Computed values

Task: estimate the HSE result for the (100) face of YCo$_{2}$Ga$_{2}$ (I4/mmm, No. 139) (6.0 Å film).
Answer: work function 3.93 eV

Q: What does r2SCAN+D3(BJ)-ATM give for the (10-11) surface of Ti4In3 (P63/m) (7.8 Å film)?
A: The work function is 3.98 eV.

Q: What does GGA-PBEsol give for the (0001) face of Fe$_{4}$Co$_{3}$ (R$\bar{3}$m, No. 166) (5.7 Å film)?
A: The work function is 4.14 eV.

Task: estimate the r²SCAN result for the (110) surface of V3Mo2Ru (P4/mmm) (8.5 Å film).
Answer: work function 4.64 eV

Q: What does LDA give for the (10-10) surface of MgScGa (P-62m) (6.0 Å film)?
A: The work function is 3.31 eV.

Task: estimate the N12-SX result for the (001) face of Ta$_{4}$In (I4/m, No. 87) (6.9 Å film).
Answer: work function 3.38 eV

Q: What does GGA-PBEsol give for a thin (11$\bar{2}$0)-oriented layer of Sc$_{2}$Ag$_{2}$C (about 10 Å thick (on the ordered crystal's own axes))?
A: The work function is 3.12 eV.

Q: What does r²SCAN give for the (110) face of RhNi$_{4}$Al$_{5}$ (P4/mmm, No. 123) (6.1 Å film)?
A: The work function is 4.82 eV.

Task: estimate the HISS result for a thin (110)-oriented layer of La$_{4}$Sc (about 8 Å thick ({100} on the underlying cubic axes), with Y for the outermost La).
Answer: work function 2.79 eV

Q: What does r²SCAN give for a thin (10$\bar{1}$0)-oriented layer of Y$_{3}$PSe$_{2}$ (about 14 Å thick ({211} on the underlying cubic axes))?
A: The work function is 3.38 eV.

Task: estimate the GGA-PBEsol result for the (010) face of FeRhS$_{4}$ (P2$_{1}$/c, No. 14) (11.0 Å film).
Answer: work function 4.93 eV

Task: estimate the HSE result for the (100) surface of SrAg5In (I-4m2) (10.8 Å film).
Answer: work function 3.89 eV

Task: estimate the HSEsol result for the (110) surface of CuAuSn (F-43m) (6.4 Å film) (remark: doubtful).
Answer: work function 4.51 eV

Q: What does HSE give for the (101) face of Rh$_{4}$CuAl$_{5}$ (P4/mmm, No. 123) (11.6 Å film)?
A: The work function is 3.77 eV.

Task: estimate the GGA-PBEsol result for the (100) face of PdZrAs$_{2}$ (P4/nmm, No. 129) (5.8 Å film).
Answer: work function 4.55 eV

Task: estimate the GGA-PBEsol result for the (100) face of TaMoO$_{4}$ (I4$_{1}$md, No. 109) (10.3 Å film) (remark: doubtful: the cell isn't fully relaxed).
Answer: work function 4.30 eV